Formula	Case	Theory	Result
rock salt AlN with Ge on 18.8% of the cation sites and compensating vacancies on 6.25% of the cation sites	stress-free, one quasi-random Al36Ge9N48 cell	r²SCAN+rVV10	effective coordination number of Al 5.9; mean bond distance of Al to its bonded neighbours 2.021 angstrom; effective coordination number of Ge 5.7; mean bond distance of Ge to its bonded neighbours 1.987 angstrom; effective coordination number of N 5.5; mean bond distance of N to its bonded neighbours 2.015 angstrom
rock salt-type Al<sub>0.75</sub>Sc<sub>0.25</sub>N:Gd (2.08% of cations)	no applied stress, one SQS realization with cell contents Al<sub>35</sub>Sc<sub>12</sub>GdN<sub>48</sub>	r²SCAN+rVV10	effective coordination number of Al 5.8; mean bond distance of Al to its bonded neighbours 2.061 angstrom; effective coordination number of Sc 5.9; mean bond distance of Sc to its bonded neighbours 2.159 angstrom; effective coordination number of Gd 5.9; mean bond distance of Gd to its bonded neighbours 2.244 angstrom
wurtzite AlN with Ca on 8.33% of the cation sites and Hf on 8.33% of the cation sites	(0001) film at +2% biaxial strain, one quasi-random Al40Ca4Hf4N48 cell	r²SCAN+rVV10	effective coordination number of Al 3.9; mean bond distance of Al to its bonded neighbours 1.917 angstrom; effective coordination number of Ca 4.1; mean bond distance of Ca to its bonded neighbours 2.275 angstrom; effective coordination number of Hf 4.1; mean bond distance of Hf to its bonded neighbours 2.068 angstrom
Y-doped layered hexagonal AlN (16.7% of cation sites, layers held flat)	pinned to the wurtzite polymorph's (0001) surface mesh, biaxial in-plane strain of 0%, cation disorder from a single Al<sub>40</sub>Y<sub>8</sub>N<sub>48</sub> SQS	r²SCAN+rVV10	effective coordination number of Al 3.4; mean bond distance of Al to its bonded neighbours 1.838 angstrom; effective coordination number of Y 4.4; mean bond distance of Y to its bonded neighbours 2.169 angstrom; effective coordination number of N 3.1; mean bond distance of N to its bonded neighbours 1.853 angstrom
layered hexagonal (held flat) AlN with Zn on 16.7% of the cation sites and Hf on 16.7% of the cation sites	stress-free, one quasi-random Al32Zn8Hf8N48 cell	r²SCAN+rVV10	effective coordination number of Al 4.4; mean bond distance of Al to its bonded neighbours 1.954 angstrom; effective coordination number of Zn 4.5; mean bond distance of Zn to its bonded neighbours 2.081 angstrom; effective coordination number of Hf 4.7; mean bond distance of Hf to its bonded neighbours 2.084 angstrom
layered hexagonal (held flat) Al0.67Sc0.33N with Be on 6.25% of the cation sites and compensating vacancies on 2.08% of the N sites	stress-free, one quasi-random Al29Sc16Be3N47 cell	r²SCAN+rVV10	effective coordination number of Al 4.5; mean bond distance of Al to its bonded neighbours 1.969 angstrom; effective coordination number of Sc 4.7; mean bond distance of Sc to its bonded neighbours 2.100 angstrom; effective coordination number of Be 2.9; mean bond distance of Be to its bonded neighbours 1.772 angstrom
(Al, Ta) co-doped monoclinic ZrO<sub>2</sub> (P21/c) with 3.12% Al and 3.12% Ta on the cation sites	no applied stress, one SQS realization with cell contents Zr<sub>30</sub>AlTaO<sub>64</sub>	r²SCAN+rVV10	effective coordination number of Al 5.6; mean bond distance of Al to its bonded neighbours 1.967 angstrom; effective coordination number of Zr 6.7; mean bond distance of Zr to its bonded neighbours 2.138 angstrom; effective coordination number of Ta 6.5; mean bond distance of Ta to its bonded neighbours 2.040 angstrom
co-substituted layered hexagonal Al<sub>0.67</sub>Sc<sub>0.33</sub>N (no buckling allowed) with Mg at a cation fraction of 4.17% and O at an anion fraction of 4.17%	no applied stress, one SQS realization with cell contents Al<sub>30</sub>Sc<sub>16</sub>Mg<sub>2</sub>N<sub>46</sub>O<sub>2</sub>	r²SCAN+rVV10	effective coordination number of Al 4.5; mean bond distance of Al to its bonded neighbours 1.972 angstrom; effective coordination number of Sc 4.8; mean bond distance of Sc to its bonded neighbours 2.107 angstrom; effective coordination number of Mg 4.8; mean bond distance of Mg to its bonded neighbours 2.098 angstrom
nonpolar layered hexagonal Al<sub>0.75</sub>Sc<sub>0.25</sub>N in which the layers are held flat, beryllium substitutes for 6.25% of the cations and 2.08% of the nitrogen sites are left empty to compensate	no applied stress, one SQS realization with cell contents Al<sub>33</sub>Sc<sub>12</sub>Be<sub>3</sub>N<sub>47</sub>	r²SCAN+rVV10	effective coordination number of Al 4.5; mean bond distance of Al to its bonded neighbours 1.961 angstrom; effective coordination number of Sc 4.8; mean bond distance of Sc to its bonded neighbours 2.096 angstrom; effective coordination number of Be 3.0; mean bond distance of Be to its bonded neighbours 1.798 angstrom
wurtzite Al<sub>0.75</sub>Sc<sub>0.25</sub>N doped with 16.7% Ga on the cation sites	(0001) film, in-plane biaxial strain -2%, a single quasi-random Al<sub>28</sub>Sc<sub>12</sub>Ga<sub>8</sub>N<sub>48</sub> configuration	r²SCAN+rVV10	effective coordination number of Al 4.0; mean bond distance of Al to its bonded neighbours 1.885 angstrom; effective coordination number of Ga 4.0; mean bond distance of Ga to its bonded neighbours 1.942 angstrom; effective coordination number of Sc 4.0; mean bond distance of Sc to its bonded neighbours 2.055 angstrom
wurtzite AlN alloyed with B and Gd at 4.17% and 4.17% of the cation sites, respectively	no applied stress, one SQS realization with cell contents Al<sub>44</sub>B<sub>2</sub>Gd<sub>2</sub>N<sub>48</sub>	r²SCAN+rVV10	effective coordination number of Al 4.0; mean bond distance of Al to its bonded neighbours 1.892 angstrom; effective coordination number of B 3.9; mean bond distance of B to its bonded neighbours 1.667 angstrom; effective coordination number of Gd 4.0; mean bond distance of Gd to its bonded neighbours 2.197 angstrom
Al<sub>0.75</sub>Sc<sub>0.25</sub>N with 12.5% cation-site Ti doping compensated by 4.17% cation-site vacancies in the layered-hexagonal (h-BN-type) phase, layers held planar	no applied stress, one SQS realization with cell contents Al<sub>28</sub>Sc<sub>12</sub>Ti<sub>6</sub>N<sub>48</sub>	r²SCAN+rVV10	effective coordination number of Al 4.5; mean bond distance of Al to its bonded neighbours 1.962 angstrom; effective coordination number of Ti 4.6; mean bond distance of Ti to its bonded neighbours 1.977 angstrom; effective coordination number of Sc 4.8; mean bond distance of Sc to its bonded neighbours 2.105 angstrom